{"formula": "Pt3Ga5Si", "sg": "P3m1, #156", "xc": "r2SCAN meta-GGA", "width of the hyperbolic range of photon energy [eV]": 0.00, "chroma C*": 29, "lightness L*": 84, "redness a*": 4, "yellowness b*": 29, "least plasma energy over polarisations [eV]": 5.82}
{"formula": "TiRuSi", "sg": "Pnma", "xc": "r²SCAN+rVV10", "width of the hyperbolic range of photon energy [eV]": 0.00, "chroma C*": 0.00, "lightness L*": 78, "redness a*": 0.00, "yellowness b*": 0.00, "share of sunlight that a flat surface absorbs [%]": 45}
{"formula": "SrBi", "sg": "P63/mmc, #194", "xc": "r2SCAN meta-GGA", "width of the hyperbolic range of photon energy [eV]": 0.00, "chroma C*": 5, "lightness L*": 70, "redness a*": 0.00, "yellowness b*": 5, "share of sunlight that a flat surface absorbs [%]": 64}
{"formula": "Sn2SbTe2", "sg": "I4/mmm, #139", "xc": "r2SCAN meta-GGA", "width of the hyperbolic range of photon energy [eV]": 0.00, "chroma C*": 2, "lightness L*": 89, "redness a*": 2, "yellowness b*": 0.00, "least plasma energy over polarisations [eV]": 1.43}
{"formula": "HgMo6S8", "sg": "R-3", "xc": "r2SCAN meta-GGA", "width of the hyperbolic range of photon energy [eV]": 0.00, "chroma C*": 3, "lightness L*": 72, "redness a*": 2, "yellowness b*": -1, "least plasma energy over polarisations [eV]": 1.70}
{"formula": "TiRhAs", "sg": "Pnma, #62", "xc": "r2SCAN meta-GGA", "width of the hyperbolic range of photon energy [eV]": 0.00, "chroma C*": 1, "lightness L*": 78, "redness a*": 1, "yellowness b*": 1, "share of sunlight that a flat surface absorbs [%]": 44}
{"formula": "NaSb7Te2", "sg": "R-3m, #166", "xc": "r²SCAN+rVV10", "width of the hyperbolic range of photon energy [eV]": 0.00, "chroma C*": 3, "lightness L*": 95, "redness a*": -3, "yellowness b*": 0.00, "least plasma energy over polarisations [eV]": 0.64}
{"formula": "Ca8Pd7", "sg": "Pm-3m, #221", "xc": "r2SCAN meta-GGA", "width of the hyperbolic range of photon energy [eV]": 0.00, "chroma C*": 13, "lightness L*": 85, "redness a*": 3, "yellowness b*": 13, "least plasma energy over polarisations [eV]": 3.49}
{"formula": "CaAu", "sg": "Cmcm, #63", "xc": "r²SCAN+rVV10", "width of the hyperbolic range of photon energy [eV]": 0.00, "chroma C*": 15, "lightness L*": 74, "redness a*": 13, "yellowness b*": 7, "least plasma energy over polarisations [eV]": 4.12}
{"formula": "MgRh6P4", "sg": "P-6m2", "xc": "r2SCAN meta-GGA", "width of the hyperbolic range of photon energy [eV]": 0.00, "chroma C*": 3, "lightness L*": 73, "redness a*": 3, "yellowness b*": -1, "share of sunlight that a flat surface absorbs [%]": 49}
{"formula": "CaIn2Te", "sg": "P4/mmm, #123", "xc": "r²SCAN+rVV10", "width of the hyperbolic range of photon energy [eV]": 1.28, "chroma C*": 6, "lightness L*": 83, "redness a*": 0.00, "yellowness b*": 6, "least plasma energy over polarisations [eV]": 0.21}
{"formula": "BaGe5", "sg": "Imma, #74", "xc": "r2SCAN meta-GGA", "width of the hyperbolic range of photon energy [eV]": 0.79, "chroma C*": 4, "lightness L*": 80, "redness a*": 1, "yellowness b*": -3, "least plasma energy over polarisations [eV]": 1.83}
{"formula": "PdCu4Al2", "sg": "C2/m, #12", "xc": "r2SCAN meta-GGA", "width of the hyperbolic range of photon energy [eV]": 0.00, "chroma C*": 25, "lightness L*": 82, "redness a*": 16, "yellowness b*": 19, "least plasma energy over polarisations [eV]": 6.08}
{"formula": "Na2Cd3SnAs4", "sg": "Cm, #8", "xc": "r²SCAN+rVV10", "width of the hyperbolic range of photon energy [eV]": 0.00, "chroma C*": 5, "lightness L*": 66, "redness a*": 1, "yellowness b*": -5, "share of sunlight that a flat surface absorbs [%]": 66}
{"formula": "Hg3O", "sg": "P-1, #2", "xc": "r²SCAN+rVV10", "width of the hyperbolic range of photon energy [eV]": 0.36, "chroma C*": 3, "lightness L*": 78, "redness a*": 3, "yellowness b*": 2, "least plasma energy over polarisations [eV]": 0.71}
{"formula": "LiAcSb2Te", "sg": "P4/nmm, #129", "xc": "r²SCAN+rVV10", "width of the hyperbolic range of photon energy [eV]": 1.08, "chroma C*": 24, "lightness L*": 75, "redness a*": -3, "yellowness b*": 24, "least plasma energy over polarisations [eV]": 0.87}
{"formula": "Ru3SnC", "sg": "Pm-3m", "xc": "r2SCAN meta-GGA", "width of the hyperbolic range of photon energy [eV]": 0.00, "chroma C*": 6, "lightness L*": 80, "redness a*": 4, "yellowness b*": -5, "least plasma energy over polarisations [eV]": 3.61}
{"formula": "MgAg5Zn4", "sg": "C2221, #20", "xc": "r2SCAN meta-GGA", "width of the hyperbolic range of photon energy [eV]": 0.00, "chroma C*": 1, "lightness L*": 90, "redness a*": -1, "yellowness b*": 0.00, "least plasma energy over polarisations [eV]": 4.02}
{"formula": "ZrBe13", "sg": "Fm-3c, #226", "xc": "r2SCAN meta-GGA", "width of the hyperbolic range of photon energy [eV]": 0.00, "chroma C*": 3, "lightness L*": 75, "redness a*": -2, "yellowness b*": -1, "least plasma energy over polarisations [eV]": 4.28}
{"formula": "BiSnTe", "sg": "P4/nmm", "xc": "r²SCAN+rVV10", "width of the hyperbolic range of photon energy [eV]": 0.00, "chroma C*": 2, "lightness L*": 91, "redness a*": 1, "yellowness b*": -1, "least plasma energy over polarisations [eV]": 5.26}
{"formula": "LuPdGa2", "sg": "Cmcm, #63", "xc": "r2SCAN meta-GGA", "width of the hyperbolic range of photon energy [eV]": 0.00, "chroma C*": 5, "lightness L*": 79, "redness a*": -2, "yellowness b*": 5, "least plasma energy over polarisations [eV]": 4.56}
{"formula": "TaSeS", "sg": "P3m1", "xc": "r2SCAN meta-GGA", "width of the hyperbolic range of photon energy [eV]": 0.28, "chroma C*": 25, "lightness L*": 70, "redness a*": 4, "yellowness b*": 25, "least plasma energy over polarisations [eV]": 2.53}
{"formula": "Pd2AuTe3Se3", "sg": "P31m, #157", "xc": "r²SCAN+rVV10", "width of the hyperbolic range of photon energy [eV]": 0.00, "chroma C*": 3, "lightness L*": 91, "redness a*": -1, "yellowness b*": 3, "least plasma energy over polarisations [eV]": 4.53}
{"formula": "Ba2BiSb2", "sg": "Immm", "xc": "r²SCAN+rVV10", "width of the hyperbolic range of photon energy [eV]": 0.39, "chroma C*": 2, "lightness L*": 74, "redness a*": 2, "yellowness b*": -2, "least plasma energy over polarisations [eV]": 0.94}